DFT results

rVV10 gives a two-dimensional (2D) nanosheet of YHBrI [P-3m1] (3 layers) an effective mass of electrons of 1.23 m0.

r2SCAN gives a Co-on-Ru substitution (site 3 of 4) in Ba₂Ru₇O₁₈ [P-1] (1 in 7) (remark: doubtful) a substitution energy E_sub of 0.51 eV.

PET-MAD-S 1.6 (machine-learned potential) predicts that CaAuGa [C2/m] has a bulk modulus B of 66 GPa.

HSE06 predicts that a C-on-N substitution (site 3 of 4) in B₇N₄P₃ [Imm2] (25% C) has a calculated HOMO-LUMO energy gap ΔEHL of 0.000 eV.

r2SCAN gives the (010) LaYCo₂ surface [Amm2] (4.0 Å film) (remark: doubtful) an electronic DOS in a window of about ±0.2 eV centered on the Fermi energy of 0.674 states/eV per atom.

HSE06 predicts that Nb₁₃Rh₃ [Amm2] has an electronic DOS in a window of about ±0.4 eV centered on the Fermi energy of 0.632 states/eV per atom.

r2SCAN predicts that ordered Mg₀.₂₅Cd₀.₇₅Te [P-43m] has an effective mass of electrons of 0.12 m0.

AM05 predicts that an As-on-Mn substitution in Heusler MnCo₂Si (1 in 8) has an electronic DOS in a window of about ±0.4 eV centered on the Fermi energy of 0.439 states/eV per atom, a spin polarization near the Fermi level of 27.21 %, a total magnetization of the cell of 38.08 μB and a maximum local spin moment of 3.027 μB.

PET-OMat-S (machine-learned potential) predicts that the (11-20) Ca₄In₃ surface [R-3] (14.5 Å film) has a surface energy σ of 0.57 J/m^2.

PBEsol predicts that Ta₅W₄Ru [P4/mmm] has a ΔHf of -0.17 eV atom⁻¹.

HSE06 gives the (101) Mg₂Au₂Ag surface [P4/mbm] (11.9 Å film) (remark: doubtful: it includes the strain energy of another functional's geometry) a surface energy σ of 0.93 J/m^2.

PBEsol predicts that the (010) ordered GeSe₀.₅Te₀.₅ surface [Cm] (8.1 Å film) has a surface energy σ of 0.33 J/m^2.

HSE06 predicts that Ga3Al2N2P3 [Cm] (remark: doubtful: it includes the strain energy of another functional's geometry) has a ΔHf of -0.55 eV atom⁻¹.

r2SCAN+rVV10 predicts that the (100) surface of Si2GeSn [P2/m] (20.0 Å film, hydrogen-capped) has an electron affinity (EA) of 4.00 eV.

HSE06 gives CsRbH₂Br₂Cl₂ [C2] a cell volume per atom of 32.3 Å³/atom.

As measured, undoped Zn2SiO4 (willemite, R-3) has a band gap of 5.4 eV. HSE06 gives an Ag-on-Si substitution in Zn₂SiO₄-II (1 in 8) a calculated widest DOS gap near the Fermi level EF of 1.936 eV, a calculated HOMO-LUMO energy gap ΔEHL of 1.892 eV, a total magnetization of the cell of 3 μB and a maximum local spin moment of 0.775 μB.

PET-OMat-S (machine-learned potential) predicts that Ga₂B₃P₅ [Cm] has a ΔHf of -0.25 eV atom⁻¹.

HSE06 predicts that the (100) K₃OBr surface [P4/mbm] (10.9 Å film) has a surface energy σ of 0.26 J/m^2.

PBEsol gives a neutral vacancy on the Cd sublattice (next to 4 S) in Cd₂Zn₃S₃Se₂ [Imm2] (30-atom cell) a mean outward NN displacement Δr around the defect of -0.108 angstrom and a maximum atomic displacement in the host lattice of 0.122 angstrom.

HSE06 predicts that a Si-on-Sn substitution in Ba₅In₂Sn [Fmmm] (1 in 4) has a substitution energy E_sub of 1.21 eV.

r2SCAN predicts that the (101) BaFeP surface [P4/nmm] (10.6 Å film) (remark: doubtful: the cell isn't fully relaxed) has a WF of 3.22 eV.

r2SCAN predicts that the (10-10) Ca₂Pd₃Sb surface [P6₃/mmc] (14.5 Å film) has an electronic DOS in a window of about ±0.2 eV centered on the Fermi energy of 0.492 states/eV per atom.

HSE06 gives a S-on-Te substitution in Rb₂TeCl₂Br₄ [I4/m] (1 in 4) a substitution energy E_sub of 2.72 eV.

r2SCAN predicts that GaB4P4Sb [I-4] has a calculated bandgap of 1.23 eV.